{"compound": "orthorhombic CdZnSeTe", "space_group": "Pmm2, no. 25", "system": "uniaxially strained by -1% along [010]", "method": "Stillinger-Weber (force field)", "strain energy [meV per atom]": 0.555, "σ_uniaxial (tensile > 0) [GPa]": -0.638}